Computed values

Cs-Fe-Al compound CsFeAl2 (space group P4/nmm) / GGA-PBEsol / magnetic moment: 0.00 Bohr magnetons per atom
KSbBr4 (space group C2/c) / HSE06 hybrid DFT / calculated energy band gap: 3.48 eV